First-principles data

AgCrP2Se6, sheet, +3.6% uniaxial strain in its plane, at right angles to a shortest lattice vector / DFT (PBEsol) / largest spin moment on one atom: 2.684 μB / energy relative to the unstrained cell: 6.064 meV/atom / uniaxial stress, positive in tension: 1.603 N/m
Be2MgZn2O5 (Cm, #8) / DFT (PBEsol) (remark: doubtful) / hole mass (harmonic mean over directions): 1.732 m_e
orthorhombic tridymite (silicon dioxide) (C2221, #20), under uniaxial strain of +1% in the [100] direction / DFT (PBE) (remark: doubtful) / hole mass (harmonic mean over directions): 2.262 m_e
TaMo3S6Se2 (Pm, #6) / BLYP (remark: doubtful) / density of states within about 0.4 eV of the Fermi level: 0.258 states/eV per atom
W3VS6Se2 (P3m1, #156) / r2SCAN meta-GGA / net magnetic moment: 0.08 μB/atom
InTl4AlSb6 (Cm, #8) / PET-OMAD-S (machine-learned potential) / volume: 34.9 Å³/atom
ScAlO3 (R3c) / MACE-MPA-0+D3(BJ) (machine-learned potential) / elastic constant C44: 105.7 GPa / Poisson's ratio (Hill average): 0.259 / longitudinal speed of sound in a polycrystal: 8.916 km/s / transverse speed of sound in a polycrystal: 5.085 km/s / elastic Debye temperature: 786.6 K; vs measured: ScAlO3 (Pnma): longitudinal speed of sound 9.25 km/s (polycrystal, bulk density 4.15 g/cm3), transverse speed of sound 4.86 km/s (polycrystal, bulk density 4.15 g/cm3)
Cu6FeGeS8 (F-43m), -2.4% biaxial strain in the (001) plane / r2SCAN meta-GGA / density of states within about 0.4 eV of the Fermi level: 0.422 states/eV per atom / spin polarisation near the Fermi level: 27.76 % / largest spin moment on one atom: 3.141 μB